* NbN in I41md, (110) surface, 6.1 Å film: PBEsol electron affinity 2.88 eV